First-principles data

crystal	symmetry	functional	electric field gradient V_zz at Ca [×10²¹ V/m²]	η of the EFG at Ca	modulus of the calcium nuclear quadrupole coupling e²Qq/h [MHz]	Ca NQR frequency ν_NQR (highest line) [MHz]
Ca2Ge4NiPd3	P-4m2	r2SCAN	0.80	0.11	0.787	0.169